Calculated properties

gas-phase dissociative electron attachment e⁻ + Co(MeCp)(CO) → Co(CO) + MeCp⁻ by ωB97M-V//ωB97X-D3(BJ) (remark: not checked against measurements; spin-contaminated) -> thermochemical onset at 0 K 2.14 eV
gas-phase dissociative electron attachment e⁻ + C5Me5H → C9H13 (SMILES CC1=C(C)C(C)=C(C)[CH]1) + CH3⁻, parent molecule: pentamethylcyclopentadiene by B2GP-PLYP-D3(BJ)//ωB97X-D3(BJ) (remark: not checked against measurements) -> thermochemical onset at 0 K 2.87 eV
the gas-phase dissociative electron attachment e⁻ + Ir(Me-amd)2 → Ir(Me-amd)⁻ (rearranged) + Me-amd, Me-amd: N,N'-dimethylacetamidinato by B2GP-PLYP-D3(BJ)//ωB97X-D3(BJ) (remark: not checked against measurements; includes a large, rough spin-orbit shift; spin-contaminated) -> thermochemical onset at 0 K 4.51 eV
the gas-phase dissociative ionization e⁻ + SiF(NHMe) → SiF + NHMe⁺ (rearranged) + 2 e⁻ by r2SCAN-D4//ωB97X-D3(BJ) (remark: not checked against measurements) -> thermochemical onset at 0 K 10.40 eV
loss of F⁻ from HfHF$_{3}$ on gas-phase electron attachment to leave neutral HfHF$_{2}$ by PBE0-D3(BJ)//ωB97X-D3(BJ) (remark: not checked against measurements) -> thermochemical onset at 0 K 3.75 eV
the gas-phase dissociative ionization e⁻ + Mo(PhEt)(CO)3 → Mo(PhEt)(CO)2⁺ + CO + 2 e⁻, PhEt: ethylbenzene by PBE0-D3(BJ)//ωB97X-D3(BJ) (remark: not checked against measurements) -> thermochemical onset at 0 K 9.08 eV
the gas-phase dissociative electron attachment e⁻ + GeMe2(NH2) → GeMe2 + NH2⁻ by CCSD(T)//ωB97X-D3(BJ) (remark: not checked against measurements; a structure keeps a stray imaginary mode) -> thermochemical onset at 0 K 1.80 eV
gas-phase dissociative ionization e⁻ + NiCl2(NMe3) → NiCl(NMe3)⁺ + Cl + 2 e⁻ by PBE0-D3(BJ)//ωB97X-D3(BJ) (remark: not checked against measurements) -> thermochemical onset at 0 K 10.75 eV
gas-phase dissociative electron attachment e⁻ + SiH3Ph → SiH2Ph + H⁻ by PBE0-D3(BJ)//ωB97X-D3(BJ) (remark: not checked against measurements) -> thermochemical onset at 0 K 3.03 eV
loss of H⁻ from SiHBr$_{2}$I on gas-phase electron attachment to leave neutral SiBr$_{2}$I by PBE0-D3(BJ)//ωB97X-D3(BJ) (remark: not checked against measurements) -> thermochemical onset at 0 K 2.86 eV
Cl⁻ + CH$_{2}$⁺ ion-pair channel of gas-phase CH$_{2}$Cl under electron impact by r2SCAN-D4//ωB97X-D3(BJ) (remark: not checked against measurements) -> thermochemical onset at 0 K 11.07 eV
loss of H⁻ from ScH$_{2}$(OH) on gas-phase electron attachment to leave neutral ScH(OH) by PBE0-D3(BJ)//ωB97X-D3(BJ) (remark: not checked against measurements) -> thermochemical onset at 0 K 2.33 eV
the gas-phase dissociative ionization e⁻ + Me-amd → CH3NC(CH3)N + CH3⁺ + 2 e⁻, parent molecule: the neutral radical of the N,N'-dimethylacetamidinato ligand by B2GP-PLYP-D3(BJ)//ωB97X-D3(BJ) (remark: not checked against measurements) -> thermochemical onset at 0 K 12.85 eV
gas-phase dissociative electron attachment e⁻ + AlH2(NHtBu) → AlH(NHtBu)⁻ + H by PBE0-D3(BJ)//ωB97X-D3(BJ) (remark: not checked against measurements) -> thermochemical onset at 0 K 2.48 eV
gas-phase dissociative electron attachment e⁻ + GaMe2(tBu) → GaMe2⁻ + tBu by PBE0-D3(BJ)//ωB97X-D3(BJ) (remark: not checked against measurements) -> thermochemical onset at 0 K 1.66 eV
gas-phase ion-pair formation e⁻ + InHMe → InMe⁺ + H⁻ + e⁻ by CCSD(T)//ωB97X-D3(BJ) (remark: not checked against measurements) -> thermochemical onset at 0 K 8.02 eV